TiTaNbC$_3$(110) (space group I4mm), thickness t = 6.6 Å by PBEsol -> surface formation energy 1.72 J/m²
Sr$_2$TiNbO$_6$ (space group I4/m) by PBE -> DOS near E$_F$ (about ±0.4 eV) 0.211 states/eV per atom